Calculated properties

PaLi2Br6 in P-31c by r2SCAN+rVV10 shifted to the HSE06 gap => E_onset (direct absorption, α = 1/μm) 3.37 eV, theoretical onset–gap separation (E_onset − E_gap) 0.05 eV, E_onset (direct absorption, α = 10/μm) 5.85 eV, absorption coefficient at 589 nm from direct transitions 0.00 per μm, ideal solar conversion efficiency of a 0.5 micron thick PV cell without phonon-assisted absorption 0.5 %
Mn2CdSrCl8 in P2/m by r2SCAN+U+rVV10 shifted to the HSE06 gap => E_onset (direct absorption, α = 1/μm) 4.98 eV, theoretical onset–gap separation (E_onset − E_gap) 0.53 eV, E_onset (direct absorption, α = 10/μm) 5.23 eV, absorption coefficient at 589 nm from direct transitions 0.00 per μm, ideal solar conversion efficiency of a 0.5 micron thick PV cell without phonon-assisted absorption 0.0 %
NpBaK2O5 in Immm by r2SCAN shifted to the HSE06 gap => E_onset (direct absorption, α = 1/μm) 4.96 eV, theoretical onset–gap separation (E_onset − E_gap) 0.90 eV, E_onset (direct absorption, α = 10/μm) 5.06 eV, absorption coefficient at 589 nm from direct transitions 0.00 per μm, ideal solar conversion efficiency of a 0.5 micron thick PV cell without phonon-assisted absorption 0.0 %
ZnRbPS4 in P21/m by r2SCAN+rVV10 shifted to the HSE06 gap => E_onset (direct absorption, α = 1/μm) 3.88 eV, theoretical onset–gap separation (E_onset − E_gap) 0.68 eV, E_onset (direct absorption, α = 10/μm) 4.79 eV, absorption coefficient at 589 nm from direct transitions 0.00 per μm, ideal solar conversion efficiency of a 0.5 micron thick PV cell without phonon-assisted absorption 0.4 %
C8H18N3OP in P-1 by r2SCAN+rVV10 shifted to the HSE06 gap => E_onset (direct absorption, α = 1/μm) 6.80 eV, theoretical onset–gap separation (E_onset − E_gap) 0.24 eV, E_onset (direct absorption, α = 10/μm) 7.52 eV, absorption coefficient at 589 nm from direct transitions 0.00 per μm, ideal solar conversion efficiency of a 0.5 micron thick PV cell without phonon-assisted absorption 0.0 %
NpAgLiCl6 in P-31c by r2SCAN+rVV10 shifted to the HSE06 gap => E_onset (direct absorption, α = 1/μm) 3.09 eV, theoretical onset–gap separation (E_onset − E_gap) 0.02 eV, E_onset (direct absorption, α = 10/μm) 3.61 eV, absorption coefficient at 589 nm from direct transitions 0.00 per μm, ideal solar conversion efficiency of a 0.5 micron thick PV cell without phonon-assisted absorption 3.5 %
InHgCsF6 in Imma by r2SCAN shifted to the HSE06 gap => E_onset (direct absorption, α = 1/μm) 5.22 eV, theoretical onset–gap separation (E_onset − E_gap) 1.26 eV, E_onset (direct absorption, α = 10/μm) 6.11 eV, absorption coefficient at 589 nm from direct transitions 0.00 per μm, ideal solar conversion efficiency of a 0.5 micron thick PV cell without phonon-assisted absorption 0.0 %
Co3(SeO3)3·H2O in P-1 by r2SCAN+U shifted to the HSE06 gap => E_onset (direct absorption, α = 1/μm) 4.56 eV, theoretical onset–gap separation (E_onset − E_gap) 0.25 eV, E_onset (direct absorption, α = 10/μm) 5.54 eV, absorption coefficient at 589 nm from direct transitions 0.00 per μm, ideal solar conversion efficiency of a 0.5 micron thick PV cell without phonon-assisted absorption 0.0 %